DFT results

We ran r2SCAN + one-dimensional multiphonon theory with HSE06 coupling on an Ir-on-Ga substitution in ZB GaAs (net magnetization 1 μB (q = +1), 2 μB (q = 0)) (remark: the spin is unsure; from an extrapolated curve; other routes probably dominate; such values missed their lab check badly, and real capture can be far faster) and found that its electron capture cross section by direct multiphonon emission at 300 K for the defect in charge state +1 is 1e-22 cm² and its direct multiphonon-emission cross section for valence-band hole capture at 300 K, q = 0 is 3e-17 cm².

When N adatom on Ru(0001) precovered with 4.9 C2H5 per nm² (cell cross-section 1.02 nm^2) is calculated with rev-vdW-DF2 (remark: the layer has a lower arrangement that the search missed; the search may have missed a lower arrangement of the layer), the minimum adsorbate–surface N–Ru distance is 1.88 Å.

When a complex of a Ca-on-Al substitution and a Mg-on-Al substitution in wurtzite AlN (charge +1, spin 3/2, about Cs symmetry, nucleus: N with 2 Al at 1.86 to 1.87 Å, 1 Mg at 2.11 Å and 1 Ca at 2.20 Å, with the most spin) is calculated with HSE06 (remark: a state with opposed spins is lower; the ground state is unsure), the p-projected spin magnetization within the atom's PAW sphere is 0.497 electrons.

We ran r2SCAN molecular dynamics on one impact of a neutral 50 eV Ar atom on (2×1)-O phase on Mo(110), with half a monolayer of O in threefold hollow sites (incident at 75° from the normal, on a line that passes 1.74 Å from O 1.1 Å above the top and 1.92 Å from O 1.1 Å above the top, slab at 0 K) (remark: one trajectory, not a mean) and found that its largest depth attained by Ar along the inward normal from the uppermost host atom (negative above it) is -2.36 Å, its r_min(projectile–Mo) over the trajectory is 2.58 Å, its r_min(projectile–O) over the trajectory is 1.66 Å, its highest single-atom molybdenum recoil energy in the target is 2.13 eV and its highest single-atom oxygen recoil energy in the target is 4.33 eV.

When interstitial C in the subsurface of Si/Ti-terminated Ti5Si3(0001) (most stable subsurface site within 2.15 Å of the surface, 2.1 C per nm²) is calculated with rev-vdW-DF2, the C height above the topmost atoms of the clean surface is -1.32 Å, the closest carbon–titanium contact distance is 2.09 Å and the Bader charge on C is -1.85 e.

When S on O's site next to interstitial H in alpha-quartz SiO2 [P3221] (net spin 1 μB at charge 0 and 0 μB at charge -1, in a metastable form at charge 0) is calculated with DD-r2SCAN (remark: one charge is never the lowest (negative U)), the generalised configuration coordinate offset ΔQ between the 0 and -1 charge states is 6.28 amu^½ Å and the largest atom displacement on changing charge state, 0/-1 is 0.61 Å.

We ran r2SCAN+rVV10 on a short-circuited metal-insulator-metal stack (metal: Pt(111), insulator: wurtzite Al0.67Sc0.33N(0001)) (8 cation planes thick, ordered alloy with zigzag chains of the rarer cation, fcc Pt strained to fit the film, abrupt single-domain model, with 1 N removed and 1 O added for each outermost cation at its top interface, polarized toward the top interface, at the interface that the polarization points away from) (remark: not checked against measurements) and found that its interlayer spacing between the last cation layer of the film and the first electrode layer is 2.54 Å, its buckling of the first electrode layer is 0.41 Å, its electrode Bader charge (half nearest the interface) is 0.33 e/nm², its avg. Bader charge, outermost film N is -1.85 e and its maximum height of the film's N atoms above its outermost cation plane is 0.46 Å.

When W migration by the vacancy mechanism in HfB2 [P6/mmm] (on Hf's site, paired with a vacancy of Hf) is calculated with r2SCAN, the Q_Bader(W), lowest-energy state is 0.99 e, the m_W, lowest-energy state is 0 μB, the defect-induced volume change upon relaxation, lowest-energy state is -8.1 Å³, the shortest W–B interatomic distance in the most stable configuration is 2.48 Å and the shortest W–Hf interatomic distance in the most stable configuration is 3.12 Å.

When an Au-on-Ga substitution in beta-Ga2O3 (at the Ga site with 6 O neighbors (average distance 2.00 Å), spin moment 0 μB in the +2 charge state and 1 μB in the +1 charge state) is calculated with HSE06 (remark: from an extrapolated curve; such barriers missed their lab check, and real ones can be far lower), the E_b,n (classical, CC diagram, q = +2 before capture) is 0.68 eV.

We ran HISS on Ge on Ga's site with added H near the interface of SiO2 on the polar faces of GaN (SiO2/GaN interface 1, gallium-polar (0001) orientation of the GaN, 3.2 Å into the GaN) (remark: one site in one model; the same calculation in HSE06 missed its lab check) and found that its thermodynamic charge-state transition energy (+2/+1) from the valence band top of GaN is 2.88 eV and its thermodynamic charge-state transition energy (+1/0) from the valence band top of GaN is 3.82 eV.

When the reaction O-H* + Si2Cl6 → O-Si(SiCl3)Cl2* + HCl (first ligand exchange; SiCl3 = trichlorosilyl) on 4H-SiC(0001) with a monolayer of OH bonded atop the surface Si atoms, one per Si (slab area 0.98 nm² per cell) is calculated with transition-state theory on HSE06-D3(BJ)//r2SCAN+rVV10 with a ωB97M-V cluster correction (remark: r2SCAN+rVV10 missed its lab check on barriers; on the hexagonally stacked one of this polytype's two terraces), the log10 of the barrier-crossing rate in s⁻¹ per vacant site from the gas phase at 100 °C and 1 Torr is -16.8, the log10 of the barrier-crossing rate in s⁻¹ per vacant site from the gas phase at 200 °C and 1 Torr is -13.4, the log10 of the barrier-crossing rate in s⁻¹ per vacant site from the gas phase at 300 °C and 1 Torr is -11.2, the log10 of the barrier-crossing rate in s⁻¹ per vacant site from the gas phase at 400 °C and 1 Torr is -9.6, the base-10 log of the elementary-step rate constant, in s⁻¹, from the adsorbed initial state at 100 °C is -11.9 and the base-10 log of the elementary-step rate constant, in s⁻¹, from the adsorbed initial state at 200 °C is -7.0.

When a complex of a Be-on-B substitution and a B monovacancy in h-BN [P63/mmc, No. 194] (at the measured lattice, charge -1, spin 1/2, about C1 symmetry, nucleus: N with 3 B at 1.43 to 1.45 Å, 2.36 Å from the atom with the most spin) is calculated with r2SCAN on HSE06 geometries, the ¹⁴N NQCC is 0.35 MHz and the Voronoi atomic spin population ρ is 0.047 electrons.